Compound & Space group & Method & Remark & ΔH$_{f}$ [eV atom⁻¹] \\
\hline
ordered Pd$_{2}$Al$_{1.5}$Ga$_{1.5}$ & Pc & PET-OMAD-S (machine-learned potential) & - & -0.67 \\
Ti2NbMoC3 & Cm & DFT-PBEsol & - & -0.71 \\
V$_{2}$SnHf$_{2}$Se$_{10}$ & P$\bar{3}$m1 & DFT-HSE06 & doubtful: it includes the strain energy of another functional's geometry & -0.98 \\
ordered Hg$_{0.75}$Zn$_{0.25}$Te & Pc & DFT-PBEsol & - & -0.22 \\
CsCl-type CdLa & Pm-3m & DFT-PBEsol & - & -0.31 \\
Pd$_{2}$RuV & P4/mmm & DFT-HSE06 & doubtful: it includes the strain energy of another functional's geometry & -0.16 \\
RuZr$_{4}$ & R$\bar{3}$m & DFT-PBEsol & - & -0.24 \\
Mn3FeSn2F12 & C2 & DFT-r2SCAN & - & -2.58 \\
Cu$_{3}$MoTe$_{4}$ & P$\bar{4}$3m & DFT-PBEsol & - & -0.05 \\
HgPbS$_{2}$ & C2/m & DFT-HSE06 & doubtful: it includes the strain energy of another functional's geometry & -0.26 \\
InAsF$_{6}$ & R$\bar{3}$ & DFT-r2SCAN & - & -2.26 \\
Al$_{3}$In$_{4}$N$_{2}$As$_{5}$ & R3m & PET-OMat-S (machine-learned potential) & - & -0.14 \\